First-principles data

We ran DD-RSH-CAM on selenium-site tin in zinc-blende ZnSe and found that its nearest-neighbor Sn-Se distance (charge state +4) is 2.74 Å, its Sn dopant offset from the lattice site at q = +4 is 1.71 Å, its nearest-neighbor Sn-Se distance (charge state +3) is 2.78 Å, its Sn dopant offset from the lattice site at q = +3 is 1.28 Å, its nearest-neighbor Sn-Zn distance (charge state +1) is 2.76 Å and its Sn dopant offset from the lattice site at q = +1 is 0.02 Å.